MnZn3 (Pm-3m): theory against experiment

Lattice constant a. Calculations give 3.655 Å with DFT (LDA). Measurements give 3.85 Å (L1_2, alpha, stable below 320 C).